{"formula": "alpha-cristobalite SiO2 (101) surface carrying 4.9 × 10¹⁴ single silanols/cm²", "case": "band of the Hf-N stretch of N bonded to two C and Hf (mixed with the rock of CH3 bonded to N; symmetric N-C stretch of CH3 bonded to N; 2 modes per cell) at the reacting site after the step B-O-H* + Hf(NMe2)4 → B-O-Hf(NMe2)3* + HNMe2 (earlier: BCl3 binds at O-H and loses Cl as HCl, then H2O replaces the grafted group's Cl with OH, releasing HCl (twice)), 1.6 nm² cell", "xc": "r2SCAN+rVV10", "remark": "not checked against measurements; the product may have lower forms", "infrared intensity (per cell, field normal to the surface) [km/mol]": 37}